Calculated properties

- orthorhombic BiAl3O6 in Cmc2_1: r²SCAN+rVV10 calculated direct band gap 3.63 eV